Compound	Symmetry	Theory	Remark	Magnetic moment per atom [μB/atom]
rhombohedral MgPd₂Ga₂Sn intermetallic	R3m, #160	DFT (r2SCAN)	-	0.0
Ce2Ni7RhP	Amm2	DFT (r2SCAN)	the magnetic order is undecided	0.0
monoclinic lithium bismuth oxide LiBiO₂	C2/c, #15	r2SCAN+rVV10	-	0.0
B2 NiGa	Pm3̄m, #221	DFT (r2SCAN)	-	0.0